Calculated properties

Crystal; Space group; Method; Result
In1 Mg1 Sr4; P4/mmm, no. 123; r²SCAN; "average atomic basin volume of strontium from Bader analysis 32.2 Å^3; average atomic basin volume of magnesium from Bader analysis 64.1 Å^3; average atomic basin volume of indium from Bader analysis 60.0 Å^3"
Al1 Ge1 Se3; P-31m, no. 162; r²SCAN+rVV10; "average atomic basin volume of aluminum from Bader analysis 6.1 Å^3; average atomic basin volume of germanium from Bader analysis 16.3 Å^3; average atomic basin volume of selenium from Bader analysis 31.7 Å^3"